compound & symmetry & system & method & surface energy γ [J m-2] \\
\hline
InAlPSb & No. 160 & (112̄0) facet, slab thickness = 4.2 Å & DFT-PBEsol & 0.4 \\